Calculated properties

1. TaP in I41md, +1.6% uniaxial strain along [110]: r²SCAN average lateral strain -0.369 %
2. Sb2Ga2SSe5 in P-3m1, +0.5% uniaxial strain along [11-20]: r2SCAN+D3(BJ) average lateral strain -0.148 %